(101)-oriented alpha-cristobalite SiO2 with 4.9 Q3 Si-OH surface sites per nm², band of the C-H stretch of CH bonded to two C and Hf (5 modes per cell) at the reacting site after the step O-Hf(C5H5)(NMe2)2* → O-HfH(C5H5)(NMe2)* + MeN=CH2 (earlier: HfCp(NMe2)3 binds at O-H and loses NMe2 as HNMe2), in-plane cell area of 1.6 nm² by DFT-PBEsol (remark: the product may have lower forms) → mean length of the bonds involved in the stretch 1.091 Å
Si(100)-(2×1):H with one H bonded to each Si of every dimer, band of the Si-H stretch of SiH bonded to three Si (one mode per cell) at the reacting site after the step Si-H* + HfBr4 → Si-HfBr3* + HBr, in-plane cell area of 1.2 nm² by rev-vdW-DF2 (remark: the product may have lower forms) → mean length of the bonds involved in the stretch 1.502 Å